Calculated properties

[GGA-PBEsol] single Rh adatom at an Bi-substituted A-type step of Rh(111), with every second edge atom replaced by Bi (remark: the same calculation in r2SCAN+rVV10 missed its lab check on metal adatoms; the added element's arrangement is assumed; one such structure, met by chance): adsorption energy from the free atom, once it has entered or rearranged the surface = -6.987 eV
[r²SCAN+rVV10] lone iridium adatom at a B step on Ir(111) whose edge has silicon in every second site (remark: this method missed its lab check on metal adatoms; the program warned about an electronic state; the added element's arrangement is assumed; one such structure, met by chance): adsorption energy from the free atom, once it has entered or rearranged the surface = -6.937 eV